{"formula": "KCuCl2", "sg": "I-42d", "xc": "MS1", "formation energy [eV atom⁻¹]": -1.18}
{"formula": "InAl2P2As", "sg": "P3m1", "xc": "rSCAN", "remark": "doubtful: it includes the strain energy of another functional's geometry", "formation energy [eV atom⁻¹]": -0.59}
{"formula": "ZnSiO3", "sg": "Ibam", "xc": "WC", "remark": "doubtful: it includes the strain energy of another functional's geometry", "formation energy [eV atom⁻¹]": -2.26, "observed": "ZnSiO3 (phase not stated): formation enthalpy = -294.6 kcal/mol (298 K)"}
{"formula": "RbZnP", "sg": "P63/mmc", "xc": "PBEsol", "formation energy [eV atom⁻¹]": -0.41}
{"formula": "CsRbAg2S2", "sg": "P4mm", "xc": "PBEsol", "formation energy [eV atom⁻¹]": -0.62}
{"formula": "WNi3", "sg": "Pm-3m", "xc": "MACE-MPA-0 (machine-learned potential)", "formation energy [eV atom⁻¹]": 0.09}
{"formula": "V2CSn MAX phase", "xc": "LDA", "remark": "doubtful: it includes the strain energy of another functional's geometry", "formation energy [eV atom⁻¹]": -0.42}
{"formula": "Mg2PbSiSb4", "sg": "I-4", "xc": "r²SCAN", "formation energy [eV atom⁻¹]": -0.12}
{"formula": "ordered In0.2Ga0.8As", "sg": "I-4", "xc": "PBEsol+D3", "remark": "doubtful: it includes the strain energy of another functional's geometry", "formation energy [eV atom⁻¹]": -0.30}
{"formula": "MgBeAsH", "sg": "P3m1", "xc": "rSCAN", "formation energy [eV atom⁻¹]": -0.33}
{"formula": "Li2Ca2SbBi", "sg": "P-6m2", "xc": "rVV10", "formation energy [eV atom⁻¹]": -0.85}
{"formula": "Sc2ZrCu3", "sg": "P4/mmm", "xc": "vdW-DF-C09", "remark": "doubtful: it includes the strain energy of another functional's geometry", "formation energy [eV atom⁻¹]": -0.20}
{"formula": "ZrAuCl6", "sg": "P-1", "xc": "HSE06+D3(BJ)", "formation energy [eV atom⁻¹]": -1.26}
{"formula": "Ba4P2S", "sg": "Cmce", "xc": "PBEsol+D3(BJ)", "remark": "doubtful: it includes the strain energy of another functional's geometry", "formation energy [eV atom⁻¹]": -1.19}
{"formula": "ordered In0.2Ga0.8P0.6As0.4", "sg": "I-4m2", "xc": "HSE06", "formation energy [eV atom⁻¹]": -0.44}
{"formula": "BaMg4Ga2Si", "sg": "P4/mmm", "xc": "LDA", "formation energy [eV atom⁻¹]": -0.30}